Simulation summary

According to LDA, a 2D sheet of WMoSe4 (space group Pmma) (2 layers) has an electron affinity χ of 4.18 eV.

According to r2SCAN, the (100) facet of lautite (CuAsS) (11.4 Å film) has an electron affinity χ of 4.15 eV.

According to rVV10, a sheet of W2MoS6 (space group Cm) (1 layer) has an electron affinity χ of 4.25 eV.

Measurements on HfO2 (phase not stated) find an electron affinity of 2.7 eV. At the PBE level, the (100) surface of HfO2 (space group Pca21) (10.5 Å film) shows an electron affinity χ of 2.81 eV.

According to HSE06, a 2D sheet of TiPBr (space group P3m1) (3 layers) (remark: doubtful) has an electron affinity χ of 3.81 eV.

At the PBE0@PBE level, a 2D sheet of WSTe (remark: doubtful) shows an electron affinity χ of 3.94 eV.

According to r2SCAN, the (100) facet of CdSb2 (space group Pna21) (11.3 Å film) has an electron affinity χ of 3.54 eV.

When BN (cubic, F-43m) is measured, the electron affinity is -0.3 eV. At the LDA level, a sheet of BN (space group P-6m2) (5 layers) shows an electron affinity χ of 1.88 eV.

According to PBEsol, the (010) facet of M-yttrium tantalate (space group C2/c) (11.1 Å film) has an electron affinity χ of 3.38 eV.

At the PBEsol level, the (11-20) facet of ScAlO3 (scandium aluminate) (space group R3c) (7.6 Å film) shows an electron affinity χ of 2.88 eV.

At the PBE level, the (110) facet of CaCl2 (calcium chloride) (space group Fm-3m) (4.7 Å film) shows an electron affinity χ of 1.87 eV.

According to PBEsol, a sheet of WSe2 has an electron affinity χ of 3.45 eV.

According to HSE06, a 2D sheet of InTe (indium monotelluride) (space group P63/mmc) (3 layers) has an electron affinity χ of 3.88 eV.

At the r2SCAN level, the (001) surface of cubic CoSe2 (space group Pa-3) (5.8 Å film) shows an electron affinity χ of 4.75 eV.

At the PBEsol level, the (100) facet of ZrTiO4 (zirconium titanate) (space group Pmma) (5.8 Å film) shows an electron affinity χ of 4.24 eV.

At the HSE06 level, the (11-20) surface of Pb2SeTe (space group R-3m) (4.4 Å film) shows an electron affinity χ of 3.22 eV.

At the PBE level, the (010) facet of Ba2LaNbO6 (space group C2/m) (12.3 Å film) shows an electron affinity χ of 2.46 eV.

At the RPBE level, the (11-20) surface of MgCd3SSe3 (space group R3m) (10.6 Å film) shows an electron affinity χ of 3.84 eV.

According to PBEsol, a 2D sheet of BiSbSeTe2 (space group C2/m) (1 layer) has an electron affinity χ of 4.45 eV.

Measurements on SiO2 (amorphous) find an electron affinity of 0.9 eV (298 K). At the LDA level, the (110) facet of SiO2 (silica) (space group I-4) (12.5 Å film) shows an electron affinity χ of 4.77 eV.

According to PBE+D3(BJ), a 2D sheet of HfZrS4 (space group C2/m) (1 layer) has an electron affinity χ of 5.24 eV.

At the LDA level, a 2D sheet of SnBiSbTe4 (space group R3m) (1 layer) shows an electron affinity χ of 4.47 eV.

At the PBEsol level, the (001) surface of HfZrO4 (space group P21/c) (10.8 Å film) shows an electron affinity χ of 3.03 eV.

At the PBEsol level, a 2D sheet of MgZnCl4 shows an electron affinity χ of 3.54 eV.

At the PBE level, the (010) facet of MgV2O6 (magnesium metavanadate) (space group C2/m) (6.9 Å film) shows an electron affinity χ of 4.68 eV.

At the r2SCAN level, the (11-20) facet of Si2CGe (space group P3m1) (8.5 Å film) shows an electron affinity χ of 4.42 eV.

As measured, Ta2O5 (phase not stated) has an electron affinity of 3.3 eV. According to PBE, the (010) facet of Ta2O5 (tantalum pentoxide) (space group Pmmn) (19.7 Å film) has an electron affinity χ of 4.53 eV.

According to PBE+D3(BJ), the (0001) facet of Li3Bi (lithium bismuthide) (space group P63/mmc) (8.5 Å film) has an electron affinity χ of 1.80 eV.

According to PBE, the (110) surface of thortveitite-type Mg2As2O7 (space group C2/m) (10.3 Å film) (remark: doubtful: the cells may differ in a second way, such as a distortion that only some of them made, so their differences needn't come from the stated change) has an electron affinity χ of 4.50 eV.

At the PBEsol level, the (11-20) surface of GaAlNP (space group P3m1) (3.5 Å film) shows an electron affinity χ of 3.19 eV.

According to optB88-vdW, a sheet of Bi2Sb4Se9 has an electron affinity χ of 5.09 eV.

According to PBE0@PBE, the (111) surface of cubic SrF2 (space group Fm-3m) (10.0 Å film) has an electron affinity χ of 0.72 eV.